Computed values

Q: What does RPBE-D3(0) on r2SCAN+rVV10 geometries give for single Br atom on free-standing 1H-WSe₂ (monolayer), two Se vacancies, one per face, at the shortest possible distance (remark: r2SCAN+rVV10 missed the one such barrier measured; bonds of the sheet break open; new bonds form within the sheet; an electronic state is unsure; the atom probably desorbs more easily than it passes; partly strain, at r2SCAN+rVV10's lattice constant)?
A: The energy barrier for passing through the sheet from the landing site is 3.31 eV.